Computed values

The reaction [C2H3O2]* + HfCp(OMe)3 → OMe* + [C2H3O2]Hf(C5H5)(OMe)2* (HfCp(OMe)3 = (cyclopentadienyl)trimethoxohafnium) at a full inhibitor layer of acetic acid (bound by AcOH → C2H3O2* + ½ H2; 7.6 per nm²) on clean Ru(0001) surface (1.57 nm² periodic slab, gas held at 10 Pa) was studied in transition-state theory on optB88-vdW//r2SCAN+rVV10 (remark: not checked against measurements; from a constrained structure, not a true saddle; its electronic state is in doubt; with estimated vibrations), where its log10 of the rate constant of the reaction from the adsorbed state in s⁻¹ (250 °C) equals -38.3.